According to r2SCAN meta-GGA, orthorhombic BaSiN2 (Cmce) has an electronic dielectric constant of 4.90, a lattice contribution to the static dielectric constant of 10.3, a n of 2.21, a linear birefringence of 0.067, a below-bandgap Fresnel reflectance of 0.143 and a high-frequency polarizability α_∞ of 8.23 Å³ per formula unit.
According to r2SCAN + SOC, holes in ZnTaO3 (P-1) has a thermoelectric power at 600 K and a carrier density of 1e+18 cm⁻³ of 661 μV/K, a thermoelectric power at 600 K and a carrier density of 1e+19 cm⁻³ of 463 μV/K, a thermoelectric power at 600 K and a carrier density of 1e+20 cm⁻³ of 267 μV/K and a thermoelectric power at 600 K and a carrier density of 1e+21 cm⁻³ of 102 μV/K.
According to r2SCAN meta-GGA, rhombohedral SrGa2As2O7 (R32) has a vibrational frequency with the highest IR intensity of 627 cm-1, an I_IR of the strongest band of 1830 km/mol, a summed IR intensity ΣI_IR of 6649 km/mol and a maximum polar LO phonon wavenumber of 985 cm-1.
According to r2SCAN meta-GGA, hexagonal La3MnInS7 (P63) has a per-axis rms displacement of La atoms from equilibrium at 298 K of 0.098 Å, a per-axis rms displacement of Mn atoms from equilibrium at 298 K of 0.107 Å, a per-axis rms displacement of In atoms from equilibrium at 298 K of 0.104 Å and a per-axis rms displacement of S atoms from equilibrium at 298 K of 0.100 Å.
At the r2SCAN+U and HSE06 level, orthorhombic TiVO4 (Pmn21) shows an electronic dielectric constant of 5.39, a lattice contribution to the static dielectric constant of 20.6, a n of 2.32, a linear birefringence of 0.143, a below-bandgap Fresnel reflectance of 0.158 and a high-frequency polarizability α_∞ of 9.61 Å³ per formula unit.
At the r2SCAN meta-GGA level, orthorhombic AgMg2F5 (Cmcm) shows an electron polaron coupling constant α of 3.59, a conduction-band polaron binding energy of 191 meV, a polaron-renormalized electron effective mass of 1.3 m_0, a Fröhlich coupling constant α for holes of 12.4 and a ⟨ħω_LO⟩ of 51 meV.
At the r2SCAN+U level, orthorhombic NdCrO3 shows a mean onsite force constant of the neodymium atoms of 207 N/m, a mean onsite force constant of the chromium atoms of 373 N/m and a mean onsite force constant of the oxygen atoms of 198 N/m.
According to r2SCAN and r2SCAN+rVV10, orthorhombic MgInBr3 (Pnma) has a maximum polar LO phonon wavenumber of 297 cm-1.